Simulation summary

[MACE-MPA-0 (machine-learned potential)] La4Ni3PtSi4 (lanthanum nickel platinum silicide) (C2): transverse wave speed c_T in a polycrystalline solid = 2.113 km s⁻¹, Θ_D (elastic) = 255.6 K
[SevenNet-0 (machine-learned potential)] MgSbAs (I2_12_12_1): transverse wave speed c_T in a polycrystalline solid = 1.484 km s⁻¹, Θ_D (elastic) = 164.4 K
[PET-OMAD-S (machine-learned potential)] Y4N2BrCl5 (Cm): transverse wave speed c_T in a polycrystalline solid = 2.163 km s⁻¹, Θ_D (elastic) = 252.3 K
[PET-OMat-S (machine-learned potential)] MgCd4Te2S3 (Cm): transverse wave speed c_T in a polycrystalline solid = 1.842 km s⁻¹, Θ_D (elastic) = 199.7 K
[PET-MAD-S 1.6 (machine-learned potential)] CaLaTi4Ir6 (I4/mmm): transverse wave speed c_T in a polycrystalline solid = 2.198 km s⁻¹, Θ_D (elastic) = 284.8 K
[PBEsol] Cu2ZnIn2Se3S2 (Cm): transverse wave speed c_T in a polycrystalline solid = 2.168 km s⁻¹, Θ_D (elastic) = 257.2 K
[PET-MAD-S 1.6+D3(BJ) (machine-learned potential)] Cd5HgSe2Te4 (C2): transverse wave speed c_T in a polycrystalline solid = 1.444 km s⁻¹, Θ_D (elastic) = 151.7 K
[PBEsol] SnHf2SiO8 (Immm): transverse wave speed c_T in a polycrystalline solid = 3.577 km s⁻¹, Θ_D (elastic) = 531.9 K
[PBEsol] CsSnF2Br (Cm): transverse wave speed c_T in a polycrystalline solid = 0.986 km s⁻¹, Θ_D (elastic) = 106.2 K
[PBEsol] MnSi2 (manganese silicide) (P6_222): transverse wave speed c_T in a polycrystalline solid = 4.471 km s⁻¹, Θ_D (elastic) = 657.6 K
[PBEsol] KRb2TlCl6 (potassium rubidium thallium chloride) (R-3): transverse wave speed c_T in a polycrystalline solid = 1.101 km s⁻¹, Θ_D (elastic) = 116.2 K
[PBEsol] InGaSe2 (indium gallium selenide) (Pmn2_1): transverse wave speed c_T in a polycrystalline solid = 1.948 km s⁻¹, Θ_D (elastic) = 223.8 K